With DFT-PBEsol, we obtain for the (110) surface of TiFeIrGa in F-43m (8.4 Å film) a specific surface energy of 2.5 J/m². Calculations on the (100) face of Nb8Co in No. 139 (film thickness 9.6 Å) with DFT-PBEsol yield a specific surface energy of 2.8 J/m². With PET-OMat-S (machine-learned potential), we obtain for the (001) face of ZrCoGe in No. 62 (film thickness 14.3 Å) a specific surface energy of 2.1 J/m². Calculations on the (100) face of SrV3O8 in No. 12 (film thickness 4.3 Å) with r2SCAN+rVV10 (remark: doubtful: it includes the strain energy of another functional's geometry) yield a specific surface energy of 1.7 J/m². Calculations on the (010) face of CsAsH2 in No. 8 (film thickness 14.8 Å) with DFT-r2SCAN yield a specific surface energy of 0.2 J/m². With DFT-PBEsol, we obtain for the (100) face of MgAg2Cu in No. 119 (film thickness 7.9 Å) a specific surface energy of 1.2 J/m². With PET-MAD-S 1.6+D3(BJ) (machine-learned potential), we obtain for the (10-10) face of ZnCN2 in No. 166 (film thickness 9.3 Å) a specific surface energy of 1.0 J/m². With r2SCAN+D3(BJ), we obtain for the (110) face of CaBi in No. 123 (film thickness 5.2 Å) a specific surface energy of 0.7 J/m².